Calculated properties

HISS predicts that Ti₆IrBi intermetallic (space group Pm3̄, No. 200) has a G_H of 62.30 GPa, a Hill Young's modulus E_H of 165.6 GPa, a single-crystal elastic constant C11 of 286.2 GPa, a single-crystal elastic constant C12 of 98.48 GPa, a single-crystal elastic constant C44 of 47.07 GPa and a Poisson's ratio (Voigt–Reuss–Hill average) of 0.329.